Computed values

## CF2O(a) → CF2(a) + O(a) on the Ir(100) facet
harmonic transition-state theory on RPBE//rev-vdW-DF2 results
remark: the reactant is unbound in this method, so this means little
log10 of the forward rate constant in s⁻¹ (200 °C): 5.9
log10 of the forward rate constant in s⁻¹ (300 °C): 7.1
log10 of the forward rate constant in s⁻¹ (400 °C): 7.9

## C (Fd-3m, #227), 90° Shockley partial dislocation with an He interstitial, Burgers vector 1/6⟨112⟩, line along ⟨110⟩, glide plane (111), core structure: glide set, with the double-period reconstruction, one defect per 10.1 Å of line
DFT-r2SCAN results
remark: this method missed its lab check in Si
binding energy to the dislocation (positive if they attract, Fermi level 0.01 eV above the valence band): 2.78 eV
binding energy to the dislocation (positive if they attract, Fermi level 3.88 eV above the valence band): 2.78 eV

## zinc-blende GaAs (F-43m), interstitial Pt, charge 0
DFT-r2SCAN results
Bader charge of As (one atom 4.7 Å from the defect's centre): -0.64 e

## Si(100)-(2×1) fully terminated by H–Si–Si–NH2 dimers, all oriented the same way along the row, reaction N-H* + Si2Cl6 → N-Si(SiCl3)Cl2* + HCl (first ligand exchange; SiCl3 = trichlorosilyl), cell area 1.18 nm²
transition-state theory on r²SCAN+rVV10 results
remark: this method missed its lab check on barriers
log10 of the rate of crossing the barrier in s⁻¹ (from the gas at 1 Torr, per free site, 100 °C): 2.3
log10 of the rate of crossing the barrier in s⁻¹ (from the gas at 1 Torr, per free site, 200 °C): 1.6
log10 of the rate of crossing the barrier in s⁻¹ (from the gas at 1 Torr, per free site, 300 °C): 1.1
log10 of the rate of crossing the barrier in s⁻¹ (from the gas at 1 Torr, per free site, 400 °C): 0.9